First-principles data

Within ωB97X-D3(BJ), the gas-phase abstraction AlH(CH3)2 + NH2 → AlH(CH2)(CH3) + NH3 is found to have a Hirshfeld stockholder charge on the first product's aluminum atom of 0.52 e, a new N–H bond length in the second product of 1.01 Å, a Mayer bond order of the second product's new nitrogen–hydrogen bond of 1.00 and a Hirshfeld charge on N in the second product of -0.33 e.